Calculations on W5S7Se3 (No. 8) with TM (remark: doubtful: it includes the strain energy of another functional's geometry) yield an enthalpy of formation of -0.8 eV atom⁻¹.
With PBEsol, we obtain for a neutral Ge-on-Rh antisite in LaRh2GaGe (I4mm) (25-atom cell) a N(E) within ~0.4 eV of E_F of 0.573 states/eV per atom.
Calculations on BaCa2P2 (No. 164) with LDA yield an atomic volume of 29 Å3/atom.
With HSE06, we obtain for the (100) surface of RbSrSb (P4/nmm) (5.6 Å film) a mean nearest-neighbour distance of 3.296 Å, a slab thickness between the outermost nuclei of 3.013 Å and a shortest nearest-neighbor distance of 3.205 Å.
Calculations on a (100)-oriented MgPb6S7 surface (No. 12) (film 12.9 angstroms in thickness) with r2SCAN yield an E_surf of 0.2 J m-2.
Calculations on MnCo5Ga4 (No. 123) with PBEsol yield an enthalpy of formation of -0.3 eV atom⁻¹.
With PET-MAD-S 1.6 (machine-learned potential), we obtain for In3Al2P5 (C2/m) a bulk modulus of 89 GPa.
Calculations on the neutral H interstitial (H_i) in La3Si2N3O4 (No. 119) (periodic cell with 48 atoms) with r2SCAN yield a maximum atomic displacement in the host lattice of 0.234 Å.
With LDA, we obtain for HfNbAg (No. 129) (remark: doubtful: it includes the strain energy of another functional's geometry) an enthalpy of formation of -0.1 eV atom⁻¹.
Calculations on an Ir-on-Co substitution (Ir_Co) in hexagonal MnCoGe (No. 194) (1 out of 12) with PBEsol yield a N(E) within ~0.4 eV of E_F of 0.775 states/eV per atom, a spin polarization P close to the Fermi level of -11.62 %, a net spin magnetisation per cell of 34.71 μ_B and a maximum local spin moment of 2.586 μ_B.
Calculations on Y3Sc4N7 (No. 166) with HSE06 yield a calculated largest energy gap near the Fermi level of 0.884 eV and a calculated energy gap between occupied and unoccupied states of 0.884 eV.
With r2SCAN, we obtain for a Cu-on-Nb substitution (Cu_Nb) in A15 Nb3Ir (1 out of 24) a N(E) within ~0.4 eV of E_F of 0.679 states/eV per atom.
With BEEF-vdW, we obtain for a neutral missing Pb atom (v_Pb) (site 1 of 4) in Pb7SnS8 (No. 123) (32 atoms per supercell, pure elements as reference) (remark: doubtful: a reported test of magnetic order or of stability may not show what is said of it) a defect formation enthalpy ΔH_f of 2.5 eV.
Calculations on Na4Al3GaP4H4 (Cm) with r2SCAN yield an enthalpy of formation of -0.6 eV atom⁻¹.
With r2SCAN+D3(BJ), we obtain for an I-on-Te substitution (I_Te) in AgBiTe2 (No. 166) (1 out of 14) (remark: doubtful: it includes the strain energy of another functional's geometry) an energy of substitution of -0.2 eV.
Calculations on a (010)-oriented YPtAg surface (No. 63) (film 19.0 angstroms in thickness) with HSE06 yield a calculated energy band gap of 0.0 eV.
Calculations on the (010) surface of Pt6Ge3Si (Amm2) (7.0 Å film) with BEEF-vdW yield a N(E) within ~0.2 eV of E_F of 0.487 states/eV per atom.
Calculations on a neutral Al vacancy (next to 4 Ag and 6 Al) in YAg5Al7 (C2) (26-atom cell) with OFR2 yield a N(E) within ~0.4 eV of E_F of 0.280 states/eV per atom.
With PBEsol, we obtain for a (100)-oriented CaScSb surface (No. 139) (film 8.9 angstroms in thickness) an E_surf of 1.0 J m-2.
Calculations on Co3Ni3In2 (Fmmm) with PBEsol+DMFT yield a max. long-lived d moment (PM state) of 1.169 μ_B, a largest instantaneous d-shell magnetic moment of 1.669 μ_B and a m*/m_band of 3.324.
With r2SCAN+D3(BJ)-ATM, we obtain for a (0001)-oriented Mg4Zn3 surface (No. 176) (film 11.5 angstroms in thickness) an E_surf of 0.9 J m-2.
With PBEsol, we obtain for a (110)-oriented YSc4Hf surface (No. 38) (film 8.3 angstroms in thickness) a N(E) within ~0.2 eV of E_F of 1.913 states/eV per atom.
Calculations on a film with its surfaces parallel to the (110) planes of CsH2N (slab thickness of about 10 Å, indexed in the ordered cell, H atoms nearest the surface replaced with Li) with HSE06 yield a calculated energy band gap of 0.7 eV.
Calculations on a (001)-oriented Sc5Sb4Te surface (No. 87) (film 11.6 angstroms in thickness) with TASK yield a N(E) within ~0.2 eV of E_F of 0.219 states/eV per atom.